When InGa₅N₆ (P3m1) is calculated with GGA-PBEsol, the volume per atom is 12.0 A^3/atom. We ran rev-vdW-DF2 on MoO3 (Cmcm) (+2.4% uniaxial strain along [001], other dimensions held) and found that its E(ε) − E(0) is 6.141 meV atom⁻¹ and its longitudinal stress in uniaxial tension (+) or compression (−) is 6.861 GPa.